{"formula": "diamond-cubic germanium", "case": "Y_Ge, at the measured lattice, charge +1, atom: Y with 10 Ge at 2.69 to 3.65 Å, part of the defect", "xc": "PBEsol ΔSCF on r2SCAN geometries", "remark": "such values missed their lab check, which had only other elements; one k-point can split like atoms by about 0.3 eV; less sure, as charge may have moved towards the hole", "Y 3d core-level binding energy shift relative to substitutional Y on the Ge site in charge state -1 [eV]": -0.47}